DFT results

Formula, Space group, Functional, Result
HfMgF₆, R3̄, r2SCAN, net magnetic moment 0.00 μB per atom
Mn3Pt12Ga, P4/mmm, PBEsol, mean spin polarisation of a current that phonons alone scatter 34 %; largest spin polarisation along any direction of a current that phonons alone scatter 35 %; size of the mean spin polarisation of a current that phonons alone scatter 34 %; phonon-limited resistivity at 300 K along the best direction 17.38 μΩ cm
Ti₂BaAs₂O, P4/mmm, r2SCAN, largest atomic moment 0.44 μB; magnetisation 0.00 T; size of the spin polarisation at Fermi level 0.00 %; lead of parallel spins over the best other order -25 meV per magnetic atom
In₃Rh₂, P3̄m1, r2SCAN, density 9.54 g/cm³; energy above competing phases 19 meV/atom; cohesive energy 4.08 eV/atom; states at Fermi level 0.64 per eV per atom